First-principles data

β-phase Ga2O3(010) surface after hydroxylation, with areal densities of 5.8 nm⁻² for terminal OH and 5.8 nm⁻² for bridging OH, reaction O-H* + ZrCl4 → O-ZrCl3* + HCl (first ligand exchange), 1.37 nm² cell
functional: rev-vdW-DF2//r²SCAN+rVV10
remark: r2SCAN+rVV10 missed its lab check on barriers; other bonds change too; the path ends above the lowest product, and the step's own rise may be far lower
overall energy barrier including desorption (largest rise from any state to a later one): 0.88 eV

Pd(111) with 1.0 F per nm² on its terrace, etch step *Pd + *F → PdF(g) (the Pd is an adatom, and takes F from the terrace), 1.05 nm² cell
functional: r²SCAN+rVV10
remark: not checked against measurements; a higher saddle may lie on the way; r2SCAN+rVV10's magnetism here may be an artefact; the open-shell product is less sure
overall barrier including desorption (largest rise from any state to a later one): 3.02 eV

inward hopping of S atoms at the Ti5Si3(0001) surface with Si/Ti termination, 2.1 S atoms/nm², from its most stable site on the surface to that up to 2.15 Å deep
functional: BEEF-vdW on rescaled rev-vdW-DF2 geometries
remark: not checked against measurements
overall ΔE‡ (no ZPE correction): 3.07 eV

hydroxylated bixbyite In2O3(111) with 3.4×10¹⁴ cm⁻² bridging OH groups, reaction O-H* + SiH2(NEt2)2 → O-SiH2(NEt2)* + HNEt2 (first ligand exchange), 1.78 nm² cell
functional: RPBE//r²SCAN+rVV10
remark: r2SCAN+rVV10 missed its lab check on barriers; no saddle was found; the barrier from the intact adsorbed state is unknown
overall energy barrier including desorption (largest rise from any state to a later one): 0.93 eV

hydroxylated α-Al2O3 substrate, (0001) face, bridging OH site density 15.3 nm⁻², reaction OH* + aniline → NHPh* + H2O (surface group's replacement), 1.37 nm² cell
functional: HSE06-D3(BJ)//r²SCAN+rVV10
remark: not checked against measurements; a higher saddle may lie on the way; a lower path may exist; the path ends above the lowest product, and the step's own rise may be far lower; the product isn't quite the equation's
overall energy barrier including desorption (largest rise from any state to a later one): 3.37 eV

F-terminated m-HfO2(-111) (18.3 F nm⁻²), ligand transfer F* + Al(CH3)3 → CH3* + AlF(CH3)2, which hands CH3 to a top Hf atom (originally bonded to 5 F and 3 O), 1.31 nm² cell
functional: HSE06-D3(BJ)//r²SCAN+rVV10
remark: r2SCAN+rVV10 missed its lab check on barriers; a higher saddle may lie on the way; a more strongly bound state lies off this path; the starting site has a lower form; the surface is metastable, as it has a lower form
overall barrier including desorption (largest rise from any state to a later one): 1.66 eV

(10-10) surface of LaCl3, ligand transfer Cl* + Sn(acac)2 → acac* + SnCl(acac), which hands acac to a top La atom (originally bonded to 8 Cl), 1.96 nm² cell
functional: rev-vdW-DF2//r²SCAN+rVV10
remark: r2SCAN+rVV10 missed its lab check on barriers; a more strongly bound state lies off this path
overall barrier including desorption (largest rise from any state to a later one): 0.80 eV

H migration toward the surface in a ferromagnetic Ni(111) slab, the most weakly bound atom of an adsorbed layer of 14.7 H atoms/nm² (7 per cell), with the others left on the surface, from its most stable site up to 2.15 Å deep to that on the surface
functional: r²SCAN+rVV10 on rescaled rev-vdW-DF2 geometries
remark: not checked against measurements; the saddle leads to a state with another adatom moved
overall ΔE‡ (no ZPE correction): 0.16 eV

low-cristobalite SiO2(101) carrying 4.9 single silanol (≡Si–OH) sites per nm², etch step (*O)3SiF + HF(g) + H2O(g) → (*O)2SiF2 + *OH + H2O(g) (HF breaking the Si-O back bond, with H2O as the proton's relay; biaxially strained by -4%), 1.50 nm² cell
functional: HSE06-D3(BJ)//r²SCAN+rVV10
remark: r2SCAN+rVV10 missed its lab check on barriers; a better way to the gas may need less
overall energy barrier (largest increase from any state to a subsequent one, including desorption): 1.53 eV

F migration toward the interior of iridium at its stepped (211) surface, the most weakly bound atom of an adsorbed layer of 5.5 F atoms/nm² (4 per cell), with the others left on the surface, from its most stable site on the surface to that up to 2.15 Å deep
functional: RPBE on rescaled rev-vdW-DF2 geometries
remark: not checked against measurements; the saddle leads to a state with a displaced host atom
overall ΔE‡ (no ZPE correction): 5.01 eV

bare RuO2(110), etch step *Ru + *OH + HCl(g) → *Ru-Cl + H2O(g) (HCl turning OH into H2O; once the site has reacted with 1 HCl), 1.18 nm² cell
functional: RPBE//r²SCAN+rVV10
remark: not checked against measurements; a better way to the gas may need less; its electronic state is in doubt; no saddle was found; r2SCAN+rVV10's magnetism here may be an artefact
overall barrier including desorption (largest rise from any state to a later one): 1.44 eV

hydroxylated (0001) surface of wurtzite-type ZnO, bearing 5.6 bridging OH groups per square nanometre, reaction O-H* + In(acac)3 → O-In(acac)2* + Hacac (first ligand exchange), 1.08 nm² cell
functional: r²SCAN+rVV10
remark: this method missed its lab check on barriers; a higher saddle may lie on the way; the polar slab has an unscreened field
overall energy barrier including desorption (largest rise from any state to a later one): 2.11 eV

nitrogen ingress at the (110) face of tungsten, the most weakly bound atom of an adsorbed layer of 10.5 N atoms/nm² (6 per cell), with the others left on the surface, from its most stable site up to 2.15 Å deep to that 2.15 to 4.3 Å deep
functional: RPBE on rescaled rev-vdW-DF2 geometries
remark: not checked against measurements
overall ΔE‡ (no ZPE correction): 2.00 eV

P diffusion away from the bulk at the Si-terminated PtSi(011) surface, axes b < a < c, 1.3 P atoms/nm², from its most stable site up to 2.37 Å deep to that on the surface
functional: RPBE on rescaled rev-vdW-DF2 geometries
remark: not checked against measurements; metastable, as a structure with a displaced host atom lies over 1 eV lower; the saddle leads to a state with a displaced host atom
overall ΔE‡ (no ZPE correction): 0.29 eV

inward diffusion of S at the Si-terminated MnP-type RhSi(011) surface, axes b < a < c, 1.3 S atoms/nm², from its most stable site on the surface to that up to 2.15 Å deep
functional: r²SCAN+rVV10 on rescaled rev-vdW-DF2 geometries
remark: not checked against measurements; the saddle leads to a state with a displaced host atom
overall ΔE‡ (no ZPE correction): 4.15 eV

Cl in-diffusion at C49-TiSi2(021) with Si termination, axes a < c < b, 1.2 Cl atoms/nm², from its most stable site on the surface to that up to 2.37 Å deep
functional: r²SCAN+rVV10 on rescaled rev-vdW-DF2 geometries
remark: not checked against measurements; the real surface would probably be partly covered by its own adatoms; the saddle leads to a state with a displaced host atom
overall ΔE‡ (no ZPE correction): 7.03 eV